Ni2Fe3 (space group Pmna, #53) by MACE-MPA-0 (machine-learned potential) => average volume per atom 11.7 Å³ per atom
Al8Mo3 (space group C2/m, #12), Ga-for-Al substitution (site 4 of 4), 1 of 24 replaced by HSE06 (remark: doubtful: the average over energy may be far from the value at the Fermi level itself, and can even change the other way) => mean density of states in a window of roughly ±0.4 eV centred on E_F 0.075 states/eV per atom
ZnTi2N, (10-10)-oriented slab, ≈13 Å thick, Ti → Cr substitution at the outermost Ti sites by r2SCAN => net spin moment 0.36 Bohr magnetons per atom
Ti4N3 (space group Cmmm, #65) by r2SCAN => length of lattice vector a 5.956 Å, lattice parameter b 8.406 Å, c lattice constant 2.999 Å
AlGaZn2La (space group Imm2, #44) by r2SCAN => formation energy from the elements -0.54 eV per atom
SrSiAs2, (110)-oriented slab, thickness ≈ 10 Å, indices referred to the ordered cell, P substituted for the outermost As by WC => electron affinity χ 2.75 eV
Zn4CdTe5 (space group I-4, #82), neutral vacancy on the Zn sublattice, 30-atom supercell, elemental reference states by r2SCAN => formation energy E_f 2.73 eV
Hf8C5N3 (space group R-3m, #166), neutral vacancy on the C sublattice (site 2 of 3), periodic cell with 32 atoms by HISS => mean density of states in a window of roughly ±0.4 eV centred on E_F 0.177 states/eV per atom
AuAgBaF12 (space group Pmm2, #25) by PET-MAD-S 1.6+D3(BJ) (machine-learned potential) => max. Γ phonon freq. (computed cell) 631.2 1/cm
RhV3 (space group Pm-3n, #223) by mBEEF => mean density of states in a window of roughly ±0.4 eV centred on E_F 0.875 states/eV per atom
ZnKSb (space group P-6m2, #187), Al-for-Zn substitution, 1 of 8 replaced by PBEsol => substitutional energy 0.74 eV
Ru3Nb2Ti (space group P-3m1, #164) by r2SCAN+SOC (remark: doubtful: it includes the strain energy of another functional's geometry) => formation energy from the elements -0.42 eV per atom
Ti2Mn3Si (space group P63/mmc) by r2SCAN (remark: without LO-TO splitting) => maximum zone-center phonon frequency (no LO-TO splitting) 472 1/cm
Ti2CaO4 (space group Cmcm, #63) by SG4 => mean density of states in a window of roughly ±0.4 eV centred on E_F 0.423 states/eV per atom
Al2Mg2Se3Te2 (space group P-3m1, #164), neutral vacancy on the Te sublattice, 63-atom supercell, elemental reference states by HSE06+D3(BJ) (remark: doubtful: it includes the strain energy of another functional's geometry) => formation energy E_f 3.58 eV
Sc3Ge4 (space group Cmcm) by r2SCAN => length of lattice vector a 3.837 Å, lattice parameter b 10.13 Å, c lattice constant 13.66 Å
Sc6As2S (space group C2/m), (110) surface, 10.6 Å film by PET-OMat-S (machine-learned potential) => surface formation energy 1.26 J/m2
ScCu2Si (space group Cmcm), (001) surface, 6.3 Å film by r2SCAN => mean density of states in a window of roughly ±0.2 eV centred on E_F 0.552 states/eV per atom
GeSiCSn (space group Pm, #6), neutral vacancy on the Sn sublattice (site 1 of 2), periodic cell with 32 atoms by HSE06 => mean density of states in a window of roughly ±0.4 eV centred on E_F 0.061 states/eV per atom
ZrMgN2 (110) (space group I4_1/amd, #141), 7.9 Å thick by r2SCAN+rVV10 => electron affinity χ 2.82 eV
CuNi3Ca2Si2 (11-20) (space group P3m1, #156), 4.0 Å thick by PBEsol => surface formation energy 1.50 J/m2
β-MoGe2 (space group I4/mmm), Lu substituting for Mo, 1 in 9 by AM05 => mean density of states in a window of roughly ±0.4 eV centred on E_F 0.301 states/eV per atom
Pd2S3 (space group Pmmn), sheet, 1 layer by HSE06+D3 => calculated bandgap 1.49 eV
Ni3Pd4TiGe4 (001) (space group P-42m, #111), 19.2 Å thick by MACE-MPA-0 (machine-learned potential) => surface formation energy 0.88 J/m2